[DFT (r2SCAN)] SrPbSn2O6 (space group P4/nbm): average volume per atom = 13.4 Å³/atom
[AM05] indium chromium gallium fluoride (InCrGaF6) (space group C2, No. 5): calculated bandgap = 0.67 eV
[DFT (LDA)] Ti-Cr-Mo-Ni compound Ti4CrMoNi2 (space group P4/mmm, No. 123): average volume per atom = 13.3 Å³/atom
[DFT (PBEsol)] magnesium vanadium oxide (MgV5O12) (space group C2, No. 5): net spin moment = 0.17 μ_B/atom
[GFN1-xTB (tight binding)] PbGeSi4N8 (space group I-4, No. 82): average volume per atom = 11.6 Å³/atom
[DFT (LDA)] CdMnMg2SeTe3 (space group Pm, No. 6) (remark: not the ground state): net spin moment = 0.62 μ_B/atom
[DFT (LDA)] ordered GeSe0.75Te0.25, two-dimensional crystal: IP = 4.40 eV
[DFT (r2SCAN)] Hf3Zr2In3 (space group Immm): Debye temperature from elastic wave velocities = 260.3 K